Calculated properties

## InGaZnO4 (amorphous, low density, 5.24 g/cm³), Ga atom (bonded to 4 O; 3.16 Å from the defect) at interstitial H (charge -1; as a hydroxyl; nearest metals Ga at 2.4 Å, Zn at 2.8 Å, In at 2.9 Å, Ga at 3.0 Å and Ga at 3.2 Å)
HSE06 on r2SCAN geometries results
remark: such values missed their lab check; a learned potential made the glass; it may ionize in a larger cell; metals trap two of the electrons, and in HSE06 such forms are almost never as stable as charge +1; includes a lasting rearrangement of the glass
gallium-71 quadrupolar coupling C_Q: 15.8 MHz